We ran r²SCAN on a Ga atom (bonded to 4 O; 3.26 Å from the defect) at interstitial H (charge +1; as a hydroxyl; nearest metals Ga at 2.6 Å, Zn at 2.6 Å, Ga at 2.6 Å, Ga at 2.9 Å and Ga at 3.3 Å) in amorphous In-Ga-Zn oxide (In:Ga:Zn = 2:3:1) (remark: such values missed their lab check; a learned potential made the glass) and found that its quadrupole coupling C_Q of ⁷¹Ga is 16.1 MHz and its field-gradient asymmetry η is 0.05. When the reaction Al-O + HF → Al-F + H-O of one molecule with one Al-O bond in glassy Al2O3 (min. found across such bonds) is calculated with r2SCAN+rVV10 (remark: this method missed its lab check on reaction energies; a learned potential made the glass; the search is unsure in glasses with a metal; the attacked bond doesn't fully break), the reaction energy (from the free gas and the empty glass, negative if favourable) is -1.59 eV. We ran r2SCAN+rVV10 on single Au atom on freestanding pristine monolayer MoSe2 in the 1H phase (as adsorbed, periodic sheet model with 81 atoms) and found that its highest filled level relative to the vacuum (on the atom's side) is -5.10 eV and its lowest empty level relative to the vacuum (on the atom's side) is -4.59 eV. We ran DD-PBE0 on O interstitial in 3:1:2 (In:Ga:Zn) amorphous In-Ga-Zn oxide (peroxide site, bond lengths at q = 0: O(1)–Zn 2.16 Å, O(1)–In 2.21 and 2.40 Å, O(2)–In 2.12 and 2.25 Å) (remark: a learned potential made the glass; not checked against measurements, and a related check on crystals missed; a single hole may be bound too weakly; one site in one model; includes a lasting rearrangement of the glass) and found that its effective correlation energy U is -0.80 eV. We ran LAK on r2SCAN geometries on an O atom (bonded to 1 Ga and 2 Zn; 3.99 Å from the defect) at interstitial H (charge +1; as a hydroxyl; nearest metals Zn at 2.3 Å, Ga at 2.4 Å, Ga at 2.8 Å, Zn at 3.0 Å and Zn at 3.1 Å) in amorphous Ga-Zn-O with Ga:Zn = 1:2 (remark: such values missed their lab check; a learned potential made the glass; includes a lasting rearrangement of the glass) and found that its quadrupole coupling C_Q of ¹⁷O is 4.73 MHz. When the Pt_Ga defect in InGaZnO4 (indium gallium zinc oxide) [P2/m, no. 10] (Ga and Zn ordered in rows, charge 0, spin 1/2, about Cs symmetry, nucleus: Ga with 5 O at 1.91 to 2.02 Å, 3.14 Å from the atom with the most spin) is calculated with r2SCAN on HSE06 geometries (remark: the isotropic part lacks core polarization; in a test radical the isotropic part was over 25% off the all-electron value), the isotropic ⁶⁹Ga hyperfine coupling a is -28.5 MHz and the axial ⁶⁹Ga hyperfine coupling b (A∥ = a + 2b) is 0.41 MHz. We ran scalar-relativistic MP2 on an isolated pair of neutral O and Ne atoms (lowest electronic state found, relative to the separate atoms) (remark: not checked against measurements) and found that its interaction energy (0.7 Å apart) is 65.60 eV, its interaction energy (0.8 Å apart) is 37.66 eV, its interaction energy (0.9 Å apart) is 22.51 eV, its interaction energy (1 Å apart) is 14.12 eV, its interaction energy (1.1 Å apart) is 9.347 eV and its interaction energy (1.2 Å apart) is 6.579 eV. We ran PBE0-D3(BJ)/SMD//B3LYP-D4 on NH4⁺-assisted Si–O cleavage by aqueous HF2⁻ in the Si(OH)F2-OSi(OH)3 model of SiO2 (with 3 extra water molecules treated explicitly, 1 mol L⁻¹ preassembled etchant, via an associative pathway) (remark: this method missed its lab check; in ωB97M-V/SMD it lies below a neighboring minimum, so is no barrier from that side) and found that its Gibbs energy of the third transition state relative to the separated reactants (H transfer, 25 °C) is 2.8 kJ/mol. When Ni on Ti's site in TiC [Fm-3m] is calculated with PBEsol on r2SCAN geometries (remark: not checked against measurements), the solution energy (against bulk Ni and bulk Ti) is 4.80 eV. We ran PBEsol on r2SCAN geometries on C on O's site (1.4 Å outside the electrode's outer plane that the polarization points towards; nearest its centre are C at 0.0 Å, Ti at 2.1 Å and Hf at 2.1 Å) in a stack of orthorhombic Hf0.5Zr0.5O2 capacitor with TiN(111) electrodes and an excess of 5.6 oxygen atoms per nm² (remark: atoms' shifts narrowly missed their lab check; one small model of the interface; the oxide has a head-to-head domain wall) and found that its initial-state O 1s binding-energy shift caused by the defect (one atom 3.0 Å from the defect's centre) is -0.18 eV, its initial-state N 1s binding-energy shift caused by the defect (one atom 3.0 Å from the defect's centre) is -0.05 eV, its initial-state N 1s binding-energy shift caused by the defect (mean over 2 atoms 3.1 Å from the defect's centre) is -0.05 eV, its initial-state O 1s binding-energy shift caused by the defect (one atom 3.1 Å from the defect's centre) is -0.11 eV, its initial-state O 1s binding-energy shift caused by the defect (mean over 2 atoms 3.2 Å from the defect's centre) is -0.14 eV and its initial-state O 1s binding-energy shift caused by the defect (one atom 3.3 Å from the defect's centre) is -0.12 eV. When the reaction AlCl3 → AlCl2* + Cl* at a full inhibitor layer of (dimethylamino)trimethylsilane (bound by SiMe3(NMe2) → SiC5H14N* + ½ H2; 2.0 per nm²), less one molecule per cell, on bare tungsten(110) (1.48 nm² periodic slab, gas held at 10 Pa) is calculated with transition-state theory on optB88-vdW//r2SCAN+rVV10 (remark: not checked against measurements; the product can fall back, so it assumes a further step that takes 1 s; with estimated vibrations), the log10 of the net rate per site in s⁻¹, ignoring competing reactions (150 °C) is -0.8, the log10 of the net rate per site in s⁻¹, ignoring competing reactions (250 °C) is -0.7 and the log10 of the net rate per site in s⁻¹, ignoring competing reactions (350 °C) is -0.6. When the isolated neutral Sc–Ba diatomic system (lowest-energy electronic solution found, interaction potential in units of the bare nucleus–nucleus Coulomb energy) is calculated with scalar-relativistic r2SCAN (remark: not checked against measurements), the screening function (0.6 Å apart) is 0.0378, the screening function (0.7 Å apart) is 0.0262, the screening function (0.8 Å apart) is 0.0191, the screening function (0.9 Å apart) is 0.0143, the screening function (1 Å apart) is 0.0107 and the screening function (1.1 Å apart) is 0.00787. We ran transition-state theory on rev-vdW-DF2//r2SCAN+rVV10 on SiCl4 adsorbed on methyl-terminated amorphous SiO2 with residual OH (2.8 Si-CH3 and 1.4 OH per nm²), a model of SiOCH (1.45 nm² surface unit cell) (remark: not checked against measurements; one patch of a glass that a learned potential made; the slab may have a lower form) and found that its Arrhenius activation energy of molecular desorption (250 °C) is 0.32 eV, its log10 of the rate constant of molecular desorption in s⁻¹ (150 °C) is 11.9 and its log10 of the rate constant of molecular desorption in s⁻¹ (250 °C) is 12.7. When the In_Al defect in YAl3N4 [Cm, no. 8] (chemically ordered alloy, 2a site, 4 N neighbors, mean bond length 1.96 Å) is calculated with r2SCAN with HSE06 band edges (remark: a charge may not be stable; a lower state may be missing; the host's gap may be too narrow), the transition level above valence band (0/-2) is 3.60 eV and the transition level below conduction band (0/-2) is 0.10 eV. We ran r2SCAN+rVV10 on AlN (wurtzite), Mg content 16.7% and Ta content 8.33% of cation sites (film orientation (0001), -1% biaxial strain, Al36Mg8Ta4N48 simulation cell, one quasi-random structure) and found that its effective coordination number of Al is 3.9, its mean bond length of Al is 1.886 Å, its effective coordination number of Mg is 3.9, its mean bond length of Mg is 2.034 Å, its effective coordination number of Ta is 3.9 and its mean bond length of Ta is 1.938 Å. We ran LAK + Boltzmann transport with a constant mean free path on C14 HfAl2 (r²SCAN geometry) (remark: the same calculation in r2SCAN missed its lab check) and found that its apparent carrier density from the size of the mean Hall coefficient at 295 K is 1.83 ×10²² cm⁻³ and its Hall mobility at 295 K per nm of mean free path is 0.852 cm²/(V s). When H interstitial in an amorphous In-Ga mixed oxide (In:Ga = 1:2 by moles of metal) (model 5 (180 atoms/cell), Fermi level at E_C, reservoir ½H2) is calculated with HISS (remark: a learned potential made the glass; the activation energy is too high, to judge by measurements), the lowest formation energy plus long-range migration barrier (charge +1) is 1.06 eV. When bond scission in a free As(NH2)3 molecule to form As(NH2)2 and NH2 is calculated with CCSD(T)//ωB97X-D3(BJ) (remark: not checked against measurements), the bond dissociation energy at 0 K is 3.03 eV. When the reaction Al(CH3CH(CH2)CH3)(hfac)* → Al(CH3CH(CH2)CH3)* + hfac* on Al-terminated θ-CuAl2(001) (hfac: hexafluoroacetylacetonate) is calculated with r2SCAN+rVV10//rev-vdW-DF2 (remark: the same calculation in rev-vdW-DF2 missed its lab check; the barrier may be too low, as DFT didn't follow the whole path), the activation barrier from the adsorbed reactant is 1.47 eV. We ran r2SCAN+rVV10 on rev-vdW-DF2 geometries on an ordered monolayer of the phosphonic acid C8H19O3P (R-PO(OH)2 → RPO3* + H2, R = octyl) on (111) face of bare gold (packing density 4.58 molecules/nm², 1 per supercell) (remark: this kind of calculation missed its lab check; such changes were mostly too negative; without the herringbone reconstruction) and found that its change in work function on coating is 0.30 eV. When gaseous S(O)H2 (name: dihydridooxosulfur) is calculated with r2SCAN-D4//ωB97X-D3(BJ) (remark: this method's mean absolute error is over its lab check's limit), the vertical ionization energy is 10.06 eV. We ran RPBE on Sc on Zr's site in rock-salt ZrN [Fm-3m] (remark: not checked against measurements) and found that its isotropic principal value of the elastic dipole (positive if it expands the crystal) is -1.9 eV. We ran r2SCAN on HSE06 geometries on interstitial Ru in monoclinic HfO2 [P21/c] (charge +3, spin 1/2, about Ci symmetry, nucleus: Hf with 7 O at 2.03 to 2.28 Å and 1 Ru at 2.58 Å, 2.58 Å from the atom with the most spin, mean of 2 alike) and found that its net spin on the atom (in its Voronoi cell) is -0.006 electrons. We ran r2SCAN+rVV10 on single Al atom on suspended 1H-MoS2 monolayer with a nearest opposite-face pair of S vacancies at 4% biaxial tension (at its adsorption site) and found that its Bader charge of Al is 1.18 e, its Hirshfeld moment of Al is 0.09 μB, its net spin moment is 1 μB and its shortest Al-Mo distance is 2.46 Å.